First-principles data

compound	symmetry	case	functional	remark	total magnetic moment per atom [Bohr magnetons per atom]
Ga4Mn	Im-3m	+2.4% biaxial strain in the (001) plane	DFT-PBEsol	-	0.0
PdMn	C2/m	at 3 GPa	DFT-PBE	-	0.0
Mn2P2S3Se3	Cm	-1.5% biaxial strain in the (001) plane	PBE0	-	0.0
Ba2TaRuO6	P4/mmm	-	DFT (r2SCAN)	-	0.1
VHfN2	P4/mmm	spins ferromagnetic	SCAN	-	0.5
NiMnPd2O4	C2/m	-	DFT (r2SCAN)	-	0.6
antiperovskite PdMn3N	Pm-3m	-	DFT-PBE	not the ground state	1.9
CrSc2KF10	Pmma	-	PBE+U	-	0.0